{"formula": "originally adsorbate-free Si(100) with buckled dimer rows in p(2×2) order, with 6.8 H nm⁻² added by adsorption", "case": "removal of one surface atom as SiH2(g), 1.18 nm² cell", "xc": "r²SCAN+rVV10", "remark": "not checked against measurements; an upper bound", "energy of removal at the most favourable site found, using surface ligands where any are needed [eV]": 6.80}
{"formula": "HBr/wz-ZnO(10-10) adsorption system (3.0 molecules nm⁻², initially bare surface)", "case": "removal of one surface atom as ZnBr2(g), 1.34 nm² cell", "xc": "RPBE//r²SCAN+rVV10", "remark": "not checked against measurements; an upper bound", "energy of removal at the most favourable site found, using surface ligands where any are needed [eV]": 2.31}
{"formula": "initially clean monoclinic HfO2(-111) with 3.1 O per nm² each replaced by 2 Br", "case": "removal of one surface atom as HfBr4(g), 1.31 nm² cell", "xc": "r²SCAN+rVV10", "remark": "not checked against measurements; an upper bound", "energy of removal at the most favourable site found, using surface ligands where any are needed [eV]": 6.16}
{"formula": "4H-SiC(0001), with one H on each top Si atom, after adsorbing 12.2 H per nm²", "case": "removal of one surface atom as CH4(g), 0.98 nm² cell", "xc": "HSE06//r²SCAN+rVV10", "remark": "not checked against measurements; a rebuilt layer, which a real surface needn't reach; an upper bound; on the hexagonally stacked one of this polytype's two terraces", "energy of removal at the most favourable site found, using surface ligands where any are needed [eV]": -0.21}
{"formula": "initially bare rutile SnO2(110), after replacing 4.7 O per nm² by 2 Cl each", "case": "removal of one surface atom as SnCl4(g), 1.29 nm² cell", "xc": "r²SCAN+rVV10", "remark": "not checked against measurements; an upper bound; sensitive to the slab's thickness", "energy of removal at the most favourable site found, using surface ligands where any are needed [eV]": 4.56}
{"formula": "initially bare InP(110), after adsorbing 2.0 HBr per nm²", "case": "removal of one surface atom as InBr3(g), 1.47 nm² cell", "xc": "RPBE//r²SCAN+rVV10", "remark": "not checked against measurements; an upper bound", "energy of removal at the most favourable site found, using surface ligands where any are needed [eV]": 2.19}
{"formula": "initially unpassivated aluminum (110) surface with hydrogen adsorbed to an areal density of 26.7 atoms/nm²", "case": "removal of one surface atom as Al(g), 0.90 nm² cell", "xc": "RPBE//r²SCAN+rVV10", "remark": "not checked against measurements; a rebuilt layer, which a real surface needn't reach; an upper bound", "energy of removal at the most favourable site found, using surface ligands where any are needed [eV]": 3.12}
{"formula": "initially clean amorphous InGaZnO4 after adsorption of 12.0 HF/nm²", "case": "removal of one surface atom as GaF3(g), 1.16 nm² cell", "xc": "RPBE//r²SCAN+rVV10", "remark": "not checked against measurements; a rebuilt layer, which a real surface needn't reach; an upper bound; one patch of a glass that a learned potential made", "energy of removal at the most favourable site found, using surface ligands where any are needed [eV]": 1.81}
{"formula": "fluorinated (001) surface of monoclinic ZrO2, with 7.5 bridging F per nm², after adsorbing 7.5 HF per nm²", "case": "removal of one surface atom as ZrF4(g), 1.07 nm² cell", "xc": "rev-vdW-DF2//r²SCAN+rVV10", "remark": "not checked against measurements; a rebuilt layer, which a real surface needn't reach; an upper bound", "energy of removal at the most favourable site found, using surface ligands where any are needed [eV]": 3.65}
{"formula": "Si0.5Ge0.5(100)-(2×1), with one H on each dimer atom, after adsorbing 4.9 HF per nm²", "case": "removal of one surface atom as SiF4(g), 1.23 nm² cell", "xc": "r²SCAN+rVV10", "remark": "not checked against measurements; a rebuilt layer, which a real surface needn't reach; an upper bound; one random arrangement of the alloy", "energy of removal at the most favourable site found, using surface ligands where any are needed [eV]": 2.19}
{"formula": "initially bare MgO(100) with 5.7 O per nm² removed and 2 F put in place of each", "case": "removal of one surface atom as MgF2(g), 1.41 nm² cell", "xc": "r²SCAN+rVV10", "remark": "not checked against measurements; a rebuilt layer, which a real surface needn't reach; an upper bound", "energy of removal at the most favourable site found, using surface ligands where any are needed [eV]": 6.08}
{"formula": "rearranged bare (0001) surface of β-Si3N4 after chlorine replaces 4.0 nitrogen atoms per square nanometer in a ratio of 3 Cl to one N", "case": "removal of one surface atom as SiCl4(g), 1.50 nm² cell", "xc": "rev-vdW-DF2//r²SCAN+rVV10", "remark": "not checked against measurements; a rebuilt layer, which a real surface needn't reach; an upper bound", "energy of removal at the most favourable site found, using surface ligands where any are needed [eV]": 2.53}